DFT results

GaCuNb4 in #97 by MACE-MPA-0 (machine-learned potential) => G_VRH 51.40 GPa, VRH-averaged elastic modulus E 139.2 GPa, elastic stiffness constant C11 228.4 GPa, elastic stiffness constant C12 156.3 GPa, elastic stiffness constant C13 122.1 GPa, elastic stiffness constant C33 194.0 GPa
CdSr3S4 in #221 by rev-vdW-DF2 => G_VRH 32.68 GPa, VRH-averaged elastic modulus E 81.51 GPa, elastic stiffness constant C11 120.2 GPa, elastic stiffness constant C12 20.42 GPa, elastic stiffness constant C44 24.47 GPa, Poisson's ratio νH in the Hill approximation 0.247
NaScBa2O4 in #123 by MACE-MPA-0 (machine-learned potential) => G_VRH 26.04 GPa, VRH-averaged elastic modulus E 69.02 GPa, elastic stiffness constant C11 138.9 GPa, elastic stiffness constant C12 33.52 GPa, elastic stiffness constant C13 30.64 GPa, elastic stiffness constant C33 125.4 GPa
ordered Zn0.2Cd0.8S0.4Se0.6 in #44 by PET-OMat-S (machine-learned potential) => G_VRH 18.27 GPa, VRH-averaged elastic modulus E 48.84 GPa, Poisson's ratio νH in the Hill approximation 0.337, aggregate compressional wave velocity VP 3.849 km s⁻¹, isotropic aggregate VS 1.909 km s⁻¹, elastic Debye temperature θD 212.5 K
In3Ga4P4As3 in R3m by PET-MAD-S 1.6 (machine-learned potential) => G_VRH 35.62 GPa, VRH-averaged elastic modulus E 90.56 GPa, elastic stiffness constant C11 116.0 GPa, elastic stiffness constant C12 41.15 GPa, elastic stiffness constant C13 34.71 GPa, elastic stiffness constant C33 141.4 GPa
SnCd5S5Te in #156 by DFT-PBEsol => G_VRH 12.80 GPa, VRH-averaged elastic modulus E 36.24 GPa, elastic stiffness constant C11 92.98 GPa, elastic stiffness constant C12 58.23 GPa, elastic stiffness constant C13 53.96 GPa, elastic stiffness constant C33 130.9 GPa
Ag2PbSnCl6 in R3 by DFT-PBEsol => G_VRH 3.89 GPa, VRH-averaged elastic modulus E 11.17 GPa, elastic stiffness constant C11 39.25 GPa, elastic stiffness constant C12 33.91 GPa, elastic stiffness constant C13 25.36 GPa, elastic stiffness constant C33 27.96 GPa
WVNb in #164 by PET-MAD-S 1.6 (machine-learned potential) => G_VRH 46.29 GPa, VRH-averaged elastic modulus E 127.1 GPa, elastic stiffness constant C11 231.9 GPa, elastic stiffness constant C12 141.2 GPa, elastic stiffness constant C13 134.0 GPa, elastic stiffness constant C33 222.6 GPa
AlVO4 in F-43m by PET-OMAD-S (machine-learned potential) => G_VRH 22.38 GPa, VRH-averaged elastic modulus E 62.32 GPa, elastic stiffness constant C11 114.4 GPa, elastic stiffness constant C12 87.19 GPa, elastic stiffness constant C44 31.28 GPa, Poisson's ratio νH in the Hill approximation 0.392
Ag2LuYSr2Se6 in #8 by PET-MAD-S 1.6 (machine-learned potential) => G_VRH 25.34 GPa, VRH-averaged elastic modulus E 65.55 GPa, highest Gamma-point phonon wavenumber of the calculated cell 200.8 cm^-1, enthalpy of mixing ΔH_mix from the C2/m end members SrYAgSe3 and SrLuAgSe3 -0.069 meV atom⁻¹, Poisson's ratio νH in the Hill approximation 0.293, aggregate compressional wave velocity VP 3.795 km s⁻¹
Zn4Mg3Te7 in #160 by PET-OMat-S (machine-learned potential) => G_VRH 15.77 GPa, VRH-averaged elastic modulus E 41.64 GPa, elastic stiffness constant C11 63.84 GPa, elastic stiffness constant C12 28.21 GPa, elastic stiffness constant C13 23.02 GPa, elastic stiffness constant C33 71.82 GPa
Pt2NbMg in #123 by PET-OMAD-S (machine-learned potential) => G_VRH 81.23 GPa, VRH-averaged elastic modulus E 208.9 GPa, elastic stiffness constant C11 262.8 GPa, elastic stiffness constant C12 93.79 GPa, elastic stiffness constant C13 128.3 GPa, elastic stiffness constant C33 235.3 GPa
FrCs3I4 in Cmmm by DFT-PBEsol => G_VRH 4.36 GPa, VRH-averaged elastic modulus E 11.43 GPa, Poisson's ratio νH in the Hill approximation 0.310, aggregate compressional wave velocity VP 1.954 km s⁻¹, isotropic aggregate VS 1.026 km s⁻¹
Re3Ti5 in #123 by PET-MAD-S 1.6 (machine-learned potential) => G_VRH 60.62 GPa, VRH-averaged elastic modulus E 160.3 GPa, elastic stiffness constant C11 265.0 GPa, elastic stiffness constant C12 121.6 GPa, elastic stiffness constant C13 100.6 GPa, elastic stiffness constant C33 199.8 GPa
PbSn4 in #87 by PET-OMat-S (machine-learned potential) => G_VRH 5.17 GPa, VRH-averaged elastic modulus E 14.88 GPa, elastic stiffness constant C11 48.78 GPa, elastic stiffness constant C12 36.71 GPa, elastic stiffness constant C13 38.33 GPa, elastic stiffness constant C33 42.82 GPa
ordered YTe0.75Se1.25 in #42 by PET-MAD-S 1.6 (machine-learned potential) => G_VRH 24.82 GPa, VRH-averaged elastic modulus E 66.71 GPa, highest Gamma-point phonon wavenumber of the calculated cell 186.1 cm^-1, Poisson's ratio νH in the Hill approximation 0.344, aggregate compressional wave velocity VP 4.098 km s⁻¹, isotropic aggregate VS 1.998 km s⁻¹